Simulation summary

formula	symmetry	case	theory	remark	result
Ta3W3C2N4	#156	neutral V_C center (next to 6 W), 48-site supercell	MVS	-	average DOS within approximately ±0.4 eV of the Fermi level 0.168 states/eV per atom
Ba3SrZn8Al2Sn6	#42	-	r²SCAN+SOC	doubtful: it includes the strain energy of another functional's geometry	formation energy -0.4 eV per atom
Y2TaPt9	P4/mmm	neutral Ta-on-Pt antisite (site 4 of 4), 24-atom cell	hybrid DFT (HSE06)	-	average DOS within approximately ±0.4 eV of the Fermi level 0.300 states/eV per atom
Mg2AgGaSe4(100)	#121	14.9 Å thick	hybrid DFT (HSE06)	-	calculated minimum direct band gap 1.959 eV